First-principles data

formula; symmetry; theory; lowest ω_opt(Γ) (< 0 if imaginary) [1/cm]
ordered AlAs0.75Sb0.25; R3m; PET-MAD-S 1.6+D3(BJ) (machine-learned potential); 49.07